Calculated properties

According to PBEsol ΔSCF on r²SCAN+rVV10 geometries, a C atom (in CH3AlCl; bonded to 3 H and Al) of the adsorbed product of the step O-H* + AlMe2Cl → O-AlMeCl* + CH4 on hydroxylated monoclinic HfO2(001) surface (7.6 bridging OH/nm²) (θ = 0.95 nm⁻²) (remark: its lab check passed, but had no case like this; the product may have lower forms) has a C 1s core ionization energy (relative to the vacuum level of the surface with no adsorbate, calibrated using one experimental peak) of 288.17 eV.
At the r²SCAN ΔSCF on r²SCAN+rVV10 geometries level, a C atom (in C2H6N; bonded to 3 H and N; one of 2 alike) of reacted ZrCp(NMe2)3 (split into C9H17FN2Zr (with F from the slab, with no bond to the surface) and C2H6N (on Si)) on α-cristobalite SiO2(101) with 4.9 F per nm² (coverage 0.61 per nm²) (remark: its lab check passed, but had no case like this; other products may be lower) shows a C 1s core ionization energy (relative to the vacuum level of the surface with no adsorbate, calibrated using one experimental peak) of 291.24 eV.
At the r²SCAN ΔSCF on r²SCAN+rVV10 geometries level, a C atom (bonded to 2 H, N and C) of intact adsorbed AlH3(NEtMe2) on bare Cu(111) surface (θ = 1.14 nm⁻²) (remark: its lab check passed, but had no case like this; at best metastable, as a reacted form is lower; the hole is probably overscreened in this small cell) shows a C 1s core-level binding energy (CLBE, Fermi-level reference, aligned to one measured peak) of 286.29 eV.
According to r²SCAN ΔSCF on r²SCAN+rVV10 geometries, a C atom (in CH3; bonded to 3 H, and to Ge of the surface) of the adsorbed product of the step AlMe2(OiPr) → AlMe(OiPr)* + Me* on bare Ge(100) p(2×2) surface with tilted dimers (θ = 0.78 nm⁻²) (remark: its lab check passed, but had no case like this; the product may have lower forms) has a C 1s core ionization energy (relative to the vacuum level of the surface with no adsorbate, calibrated using one experimental peak) of 288.63 eV.
According to r²SCAN ΔSCF on r²SCAN+rVV10 geometries, a C atom (bonded to H and 2 C; one of 2 alike) of intact adsorbed pyrrole on hydroxylated monoclinic ZrO2(-111) surface (4.5 bridging OH/nm²) (θ = 0.75 nm⁻²) (remark: its lab check passed, but had no case like this) has a C 1s core ionization energy (relative to the vacuum level of the surface with no adsorbate, calibrated using one experimental peak) of 289.12 eV.
At the PBEsol ΔSCF on r²SCAN+rVV10 geometries level, a C atom (bonded to 3 H and O) of intact adsorbed MeOH on chlorinated rutile TiO2(110), with 2.6 terminal Cl and 2.6 bridging Cl per nm² (θ = 0.87 nm⁻²) (remark: its lab check passed, but had no case like this) shows a C 1s core ionization energy (relative to the vacuum level of the surface with no adsorbate, calibrated using one experimental peak) of 292.41 eV.
At the r²SCAN ΔSCF on r²SCAN+rVV10 geometries level, a C atom (bonded to N and 3 C; C-N 1.52 Å, C-C 1.53 Å) of intact adsorbed SiH2(NHtBu)2 on amorphous InGaZnO4 surface at a coverage of 6.9 OH per nm² (θ = 0.43 nm⁻²) (remark: its lab check passed, but had no case like this; one small patch, and a learned potential made the glass; the surface is metastable, as it has a lower form; a bond of the surface opens) shows a C 1s core ionization energy (relative to the vacuum level of the surface with no adsorbate, calibrated using one experimental peak) of 290.96 eV.
According to RPBE ΔSCF on r²SCAN+rVV10 geometries, a C atom (in C2H5Ga; bonded to 2 H, C and Ga) of reacted GaEt3 (split into C2H5Ga (on Pd) and 2 × C2H5 (on Pd)) on bare Pd(111) surface (θ = 0.95 nm⁻²) (remark: its lab check passed, but had no case like this; other products may be lower) has a C 1s core-level binding energy (CLBE, Fermi-level reference, aligned to one measured peak) of 283.83 eV.
According to HSE06 ΔSCF on r²SCAN+rVV10 geometries, a C atom (in C2H6Al; bonded to 3 H and Al, and to Zn of the surface) of reacted AlMe2Cl (split into C2H6Al (on F, O and Zn) and Cl (on Zn)) on ZnO(10-10) (wurtzite), fluorinated, 11.9 F per square nanometre (θ = 0.75 nm⁻²) (remark: its lab check passed, but had no case like this; the surface is metastable, as it has a lower form; other products may be lower) has a C 1s core ionization energy (relative to the vacuum level of the surface with no adsorbate, calibrated using one experimental peak) of 290.31 eV.
At the HSE06 ΔSCF on r²SCAN+rVV10 geometries level, a C atom (in a molecule with no bond to the surface; bonded to 3 H and C) of intact adsorbed acetic acid on amorphous Si3N4 slab terminated by NH2 (4.3 nm⁻²) and NH (4.3 nm⁻²) (θ = 0.86 nm⁻²) (remark: its lab check passed, but had no case like this; one small patch, and a learned potential made the glass; the surface is metastable, as it has a lower form) shows a C 1s core ionization energy (relative to the vacuum level of the surface with no adsorbate, calibrated using one experimental peak) of 289.49 eV.
At the PBEsol ΔSCF on r²SCAN+rVV10 geometries level, a C atom (in a molecule with no bond to the surface; bonded to H, 2 C and Hf; one of 5 alike) of intact adsorbed HfCp(NMe2)3 on Si(100)-(2×1), with one OH and one H on each dimer, and every OH on the same side of the row (coverage 0.85 per nm²) (remark: its lab check passed, but had no case like this; the surface is metastable, as it has a lower form) shows a C 1s core ionization energy (relative to the vacuum level of the surface with no adsorbate, calibrated using one experimental peak) of 289.74 eV.
According to r²SCAN ΔSCF on r²SCAN+rVV10 geometries, a C atom (in C10H24N3W; bonded to 3 H and N; one of 2 alike) of the adsorbed product of the step O-H* + W(NtBu)2(NMe2)2 → O-W(NtBu)2(NMe2)* + HNMe2 on α-Al2O3 (0001) (hydroxylated, bridging OH: 15.3 nm⁻²) (θ = 0.73 nm⁻²) (remark: its lab check passed, but had no case like this; the product may have lower forms) has a C 1s core ionization energy (relative to the vacuum level of the surface with no adsorbate, calibrated using one experimental peak) of 289.47 eV.
According to PBEsol ΔSCF on r²SCAN+rVV10 geometries, a C atom (bonded to 3 H and C) of intact adsorbed HNEtMe on bare Ir(111) surface (θ = 0.98 nm⁻²) (remark: its lab check passed, but had no case like this) has a C 1s core-level binding energy (CLBE, Fermi-level reference, aligned to one measured peak) of 284.38 eV.
According to PBEsol ΔSCF on r²SCAN+rVV10 geometries, a C atom (bonded to 2 C and F) of intact adsorbed hexafluorobutadiene on bare AlN(10-10) (coverage 1.08 per nm²) (remark: its lab check passed, but had no case like this; at best metastable, as a reacted form is lower; less sure, as electrons probably drifted into a level that the hole pulls down) has a C 1s core ionization energy (relative to the vacuum level of the surface with no adsorbate, calibrated using one experimental peak) of 292.17 eV.
At the PBEsol ΔSCF on r²SCAN+rVV10 geometries level, a C atom (bonded to 2 H and C, and to 3 W of the surface) of intact adsorbed C2H4 on bare W(110) surface (θ = 0.88 nm⁻²) (remark: its lab check passed, but had no case like this) shows a C 1s core-level binding energy (CLBE, Fermi-level reference, aligned to one measured peak) of 284.71 eV.
At the RPBE ΔSCF on r²SCAN+rVV10 geometries level, a C atom (in C9H9O3Ru; bonded to 3 H and C) of the adsorbed product of the step Ru(dmbd)(CO)3 → C9H9O3Ru* + H* (Ru(dmbd)(CO)3 dissociates at a C-H bond of one of the diene's methyls; dmbd = 2,3-dimethylbutadiene) on (2×2)-O_fcc/Pt(111) at θ_O = 0.25 (θ = 0.94 nm⁻²) (remark: its lab check passed, but had no case like this; the program warned about the relaxation's electronic state; the product may have lower forms) shows a C 1s core-level binding energy (CLBE, Fermi-level reference, aligned to one measured peak) of 284.26 eV.